First-principles data

According to HSE06, MgPt2Al (I4/mmm) has a N(E) within ~0.4 eV of E_F of 0.223 states/eV per atom.